Crystal; Space group; Functional; Remark; Result
orthorhombic Sr2Ta2O7(010)/cubic Si(110) interface, lattice match 3; -; r2SCAN+rVV10; -; "ideal work of separation 0.663 J/m²; shortest interatomic distance across the interface 1.73 Å; interface dipole (ID) -2.31 eV"
cubic CuBC4N4 (copper(I) tetracyanoborate); P-43m; DFT (r2SCAN); -; bulk modulus B0 68 GPa
hexagonal ZrOsGe; P-62m; DFT (r2SCAN); -; bulk modulus B0 213 GPa
Mg2CdSe3; Cc; DFT (r2SCAN); -; ΔEf -1.23 eV atom⁻¹
single-layer PtSe2 in contact with W(100); -; r2SCAN+rVV10 with HSE06 band edges; "the sheet didn't stay whole; this method failed a lab check: a barrier's change between two contacts, against spectra"; "n-type barrier height 1.85 eV; p-type barrier height -0.106 eV"
Ni(111) on LaAlO3(11−20) (rhombohedral perovskite structure); -; r2SCAN+rVV10; -; vertical distance across the interface 1.56 Å
cubic ScNi2(111)/orthorhombic BaGeO3(001) interface; -; r2SCAN+rVV10; -; "shortest interatomic distance across the interface 2.06 Å; interface dipole (ID) 2.31 eV"
hexagonal V2AlC(0001)/cubic Au(111) interface, lattice match 2; -; r2SCAN+rVV10; -; "ideal work of separation 4.27 J/m²; shortest interatomic distance across the interface 2.71 Å; contact potential difference (CPD) -0.379 eV"